Simulation summary

CaO (100) by DFT-r2SCAN -> surface energy 0.79 J/m² [measured: CaO (Fm-3m): mean surface energy = 1.31 J/m² (heat of solution)]
NiIrP6 (110) (Pmmn) by DFT-r2SCAN -> surface energy 1.26 J/m²
InAlSb2 (102) (I-42d) by r2SCAN+rVV10 -> surface energy 0.65 J/m²
K2PbSnI2Cl4 (112) (P21/c) by r2SCAN+rVV10 -> surface energy 0.22 J/m²
In2Ti10N9 (0001) (R-3m) by DFT-r2SCAN -> surface energy 0.64 J/m²
NiIr3Si2 (110) (P-4m2), NSP calculation by DFT-r2SCAN -> surface energy 2.33 J/m²
MgGa2I8 (110) (C2/m) by r2SCAN+rVV10 -> surface energy 0.09 J/m²
Na3PtAg2Sn3 (001) (Cmc21) by DFT-r2SCAN -> surface energy 0.47 J/m²
TiF4 (101) (P1) by r2SCAN+U+rVV10 -> surface energy 0.30 J/m²
Zr3Ta8C7 (C2/m), (30-2) surface by DFT-r2SCAN -> surface energy 2.08 J/m²
LiSr4SbS3 (11-22) (P63/mmc) by r2SCAN+rVV10 -> surface energy 0.90 J/m²
NaLiNb2Te4 (C2/m), (101) surface by r2SCAN+rVV10 -> surface energy 0.48 J/m²